TiZnPb2 (P4/mmm) by TM → average volume per atom 21.2 Å3/atom
Sn2 Y1 (P6/mmm, No. 191) by SevenNet-0 (machine-learned potential) (remark: doubtful: it relaxed to a cell whose proportions differ from the given one's by over 8%) → average volume per atom 26.1 Å3/atom
Mn1 Pb4 Se2 Te3 (I4mm, No. 107) by r2SCAN+rVV10 (remark: not the ground state) → average volume per atom 30.4 Å3/atom
Ca1 O8 Sr1 Y4 (Amm2, No. 38), (001) in-plane biaxial strain of -1.2% by DFT (PBEsol) → average volume per atom 14.0 Å3/atom